HfO2 (Pca21), Ti on Hf's site, net spin 2 μB at charge +2 and 1 μB at charge +1 | HISS (remark: the same atoms are lower as another defect) | mass-weighted displacement ΔQ between the charge states (+2/+1) 3.63 amu^½ Å | largest displacement of an atom between the charge states (+2/+1) 0.21 Å